Q: What does DFT-PBE give for ordered Zr1.5Ti0.5N(010) surface (space group Amm2, orthorhombic) (3.8 Å thick)?
A: The avg. NN distance rNN is 2.150 Å, the z_max − z_min of the slab's atomic positions is 2.858 Å and the minimum interatomic distance is 2.096 Å.

Task: estimate the DFT-PBE result for SrAgCoAs2(100) surface (space group P4/nmm, tetragonal) (8.7 Å thick).
Answer: avg. NN distance rNN 2.587 Å, z_max − z_min of the slab's atomic positions 6.728 Å and minimum interatomic distance 2.292 Å

Q: What does r2SCAN+D3(BJ) give for a 2D form of MgCd2Cl6 (space group P-31m, trigonal) (thickness of 3 layers)?
A: The avg. NN distance rNN is 2.539 Å, the thickness t measured between outermost atomic centres is 14.61 Å and the mean spacing of neighbouring layers is 5.884 Å.

Task: estimate the r2SCAN+D3(BJ) result for a 2D form of InGaSeTe (space group R3m, rhombohedral) (thickness of 2 layers).
Answer: avg. NN distance rNN 2.633 Å, thickness t measured between outermost atomic centres 13.60 Å and mean spacing of neighbouring layers 8.472 Å

Task: estimate the DFT (LDA) result for a (100) slab of lautite (CuAsS) (16.8 Å thick).
Answer: avg. NN distance rNN 2.229 Å, z_max − z_min of the slab's atomic positions 15.09 Å and minimum interatomic distance 2.176 Å

Task: estimate the DFT-PBE result for the (0001) surface of A-type Y2O3 (space group P-3m1) (17.7 Å film).
Answer: avg. NN distance rNN 2.283 Å, z_max − z_min of the slab's atomic positions 16.06 Å and minimum interatomic distance 2.206 Å

Q: What does DFT-PBE give for the (010) surface of MgZnO2 (space group C2/m) (4.6 Å film)?
A: The avg. NN distance rNN is 2.038 Å, the z_max − z_min of the slab's atomic positions is 2.981 Å and the minimum interatomic distance is 1.990 Å.

Q: What does DFT-PBEsol give for a slab cut parallel to the (110) plane of calcium (about 10 Å thick, with lanthanum in place of the outermost calcium)?
A: The avg. NN distance rNN is 3.750 Å, the thickness t measured between outermost atomic centres is 7.473 Å and the first-neighbor distance from a substitutional site to the film's host atoms is 3.737 Å.

Q: What does DFT-PBEsol give for the (10-10) surface of NiAs-type IrSn (space group P63/mmc) (6.9 Å film)?
A: The avg. NN distance rNN is 2.621 Å, the z_max − z_min of the slab's atomic positions is 5.130 Å and the minimum interatomic distance is 2.599 Å.

Task: estimate the PBE+D3(BJ) result for a sheet of SnPtS4 (space group P2/m) (2 layers).
Answer: avg. NN distance rNN 2.427 Å, thickness t measured between outermost atomic centres 8.169 Å and mean spacing of neighbouring layers 5.349 Å

Task: estimate the DFT-PBE result for the (110) surface of LiNi2Sn (space group Fm-3m) (4.2 Å film).
Answer: avg. NN distance rNN 2.530 Å, z_max − z_min of the slab's atomic positions 3.145 Å and minimum interatomic distance 2.512 Å

Q: What does DFT-PBE give for TiNbInC(11-20) surface (space group P-6m2, hexagonal) (4.7 Å thick)?
A: The avg. NN distance rNN is 2.289 Å, the z_max − z_min of the slab's atomic positions is 3.316 Å and the minimum interatomic distance is 2.013 Å.

Q: What does DFT-PBE give for the (010) surface of Al3As2Sb (space group Imm2) (18.8 Å film)?
A: The avg. NN distance rNN is 2.511 Å, the z_max − z_min of the slab's atomic positions is 17.16 Å and the minimum interatomic distance is 2.472 Å.

Task: estimate the DFT-PBE result for the (100) surface of TiAl4 (space group C2/m) (10.9 Å film).
Answer: avg. NN distance rNN 2.726 Å, z_max − z_min of the slab's atomic positions 10.02 Å and minimum interatomic distance 2.662 Å

Q: What does DFT-r2SCAN give for the (100) surface of YScN2 (space group P4/nmm) (6.7 Å film)?
A: The avg. NN distance rNN is 2.161 Å, the z_max − z_min of the slab's atomic positions is 4.989 Å and the minimum interatomic distance is 2.113 Å.

Task: estimate the DFT-PBE result for PdNiAu2(110) surface (space group P4/mmm, tetragonal) (6.2 Å thick).
Answer: avg. NN distance rNN 2.664 Å, z_max − z_min of the slab's atomic positions 4.144 Å and minimum interatomic distance 2.581 Å

Task: estimate the DFT-PBE result for a slab cut parallel to the (10-10) plane of niobium nitride (about 8 Å thick, with tantalum in place of the outermost niobium).
Answer: avg. NN distance rNN 2.148 Å, thickness t measured between outermost atomic centres 6.447 Å and first-neighbor distance from a substitutional site to the film's host atoms 2.115 Å

Q: What does DFT-PBE give for InBP2(11-20) surface (space group R3m, rhombohedral) (5.5 Å thick)?
A: The avg. NN distance rNN is 2.088 Å, the z_max − z_min of the slab's atomic positions is 4.372 Å and the minimum interatomic distance is 1.913 Å.

Task: estimate the DFT-PBEsol result for C49-titanium disilicide(100) surface (5.3 Å thick).
Answer: avg. NN distance rNN 2.502 Å, z_max − z_min of the slab's atomic positions 3.966 Å and minimum interatomic distance 2.445 Å

Task: estimate the DFT-PBEsol result for RuNbO4(010) surface (space group Cmmm, orthorhombic) (9.9 Å thick).
Answer: avg. NN distance rNN 1.956 Å, z_max − z_min of the slab's atomic positions 9.028 Å and minimum interatomic distance 1.913 Å

Task: estimate the DFT-PBEsol result for NbMo2(100) surface (space group Fmmm, orthorhombic) (7.9 Å thick).
Answer: avg. NN distance rNN 2.558 Å, z_max − z_min of the slab's atomic positions 6.252 Å and minimum interatomic distance 2.428 Å

Q: What does DFT-PBEsol give for PbBi(010) surface (space group P21/m, monoclinic) (4.5 Å thick)?
A: The avg. NN distance rNN is 3.129 Å, the z_max − z_min of the slab's atomic positions is 2.393 Å and the minimum interatomic distance is 3.089 Å.

Q: What does DFT-r2SCAN give for Ga3AlN2P2(010) surface (space group Cm, monoclinic) (8.8 Å thick)?
A: The avg. NN distance rNN is 2.005 Å, the z_max − z_min of the slab's atomic positions is 7.854 Å and the minimum interatomic distance is 1.790 Å.

Q: What does DFT-PBE give for chalcopyrite copper gallium diselenide(110) surface (space group I-42d, tetragonal) (8.0 Å thick)?
A: The avg. NN distance rNN is 2.394 Å, the z_max − z_min of the slab's atomic positions is 6.741 Å and the minimum interatomic distance is 2.343 Å.

Q: What does DFT-PBEsol give for cubic zirconium nitride(110) surface (9.7 Å thick)?
A: The avg. NN distance rNN is 2.200 Å, the z_max − z_min of the slab's atomic positions is 7.881 Å and the minimum interatomic distance is 2.157 Å.

Task: estimate the DFT-r2SCAN result for the (110) surface of NbRh (space group P4/mmm) (8.0 Å film).
Answer: avg. NN distance rNN 2.732 Å, z_max − z_min of the slab's atomic positions 5.905 Å and minimum interatomic distance 2.709 Å

Task: estimate the PBE+D3(BJ) result for a 2D form of cadmium iodide (space group R-3m, rhombohedral) (thickness of 2 layers).
Answer: avg. NN distance rNN 3.003 Å, thickness t measured between outermost atomic centres 10.34 Å and mean spacing of neighbouring layers 6.864 Å

Task: estimate the DFT-PBEsol result for CdZnSSe(11-20) surface (space group R3m, rhombohedral) (12.0 Å thick).
Answer: avg. NN distance rNN 2.391 Å, z_max − z_min of the slab's atomic positions 11.00 Å and minimum interatomic distance 2.283 Å

Task: estimate the DFT-PBEsol result for a (001) film of CoAl5 (about 13 Å thick ({111} on the underlying cubic axes), with Fe for the outermost Al).
Answer: avg. NN distance rNN 2.456 Å, thickness t measured between outermost atomic centres 10.63 Å and first-neighbor distance from a substitutional site to the film's host atoms 2.420 Å

Task: estimate the DFT-PBEsol result for Ni2GaSb(100) surface (space group Pmn21, orthorhombic) (5.4 Å thick).
Answer: avg. NN distance rNN 2.397 Å, z_max − z_min of the slab's atomic positions 4.034 Å and minimum interatomic distance 2.354 Å

Task: estimate the PBE+D3(BJ) result for a 2D form of bismuth bromide (space group P-31m, trigonal) (1 monolayer).
Answer: avg. NN distance rNN 2.891 Å, thickness t measured between outermost atomic centres 3.356 Å and lattice constant a 7.165 Å

Task: estimate the DFT-r2SCAN result for a (010) slab of baddeleyite (zirconium dioxide) (5.2 Å thick).
Answer: avg. NN distance rNN 1.980 Å, z_max − z_min of the slab's atomic positions 4.157 Å and minimum interatomic distance 1.933 Å